ordered In0.75Ga0.25S (space group Cmcm) by HISS -> electron effective mass 0.41 m_e
Al3 As1 P2 (space group P3m1) by TASK -> electron effective mass 0.31 m_e
Ac1 Cs2 La1 S1 Se3 (space group Pm) by GGA-PBEsol (remark: doubtful) -> electron effective mass 0.55 m_e
CsNa2CuO2 (space group I4/mmm) by GAM -> electron effective mass 0.49 m_e
Ac1 Al1 Li2 S1 Te3 (space group Cm) by mBJ -> electron effective mass 0.60 m_e
Al1 H6 Na1 Sr1 (space group F-43m) by r²SCAN -> electron effective mass 0.53 m_e
Cu1 Te2 Y1 (space group R3m) by DFT-LDA (remark: doubtful: the gap is so narrow that the bands may be inverted) -> electron effective mass 2.61 m_e
Li2 S2 Se1 Si1 (space group Cc) by GGA-PBEsol (remark: doubtful) -> electron effective mass 0.47 m_e
ordered Mg0.25Cd0.25Zn0.5Se (space group I-42m) by vdW-DF2 -> electron effective mass 0.08 m_e
Ca1 Ge1 Te2 (space group R-3m) by r²SCAN -> electron effective mass 0.25 m_e
MgBeZn2S4 (space group P3m1) by MS1 -> electron effective mass 0.26 m_e
C1 N1 Na1 O1 (space group R3m), at 10 GPa by r²SCAN -> electron effective mass 0.59 m_e
Au1 H2 K1 (space group Immm) by vdW-DF-cx -> electron effective mass 0.35 m_e
In2 S1 Se2 (space group C2/m) by r²SCAN+D3(BJ) -> electron effective mass 0.58 m_e
Ge2 Pb1 S6 (space group Fdd2) by GGA-PBEsol (remark: doubtful) -> electron effective mass 0.64 m_e
Bi2Te2O7 (space group C2/m) by r²SCAN -> electron effective mass 0.69 m_e